Computed values

Formula, Space group, Case, Theory, Surface energy per unit area [J/m2]
CsIn₃Br₆, "Pnnm, No. 58", (132) facet, r2SCAN+rVV10, 0.21
LiHfCu4, F-43m, (311) surface, r²SCAN, 1.66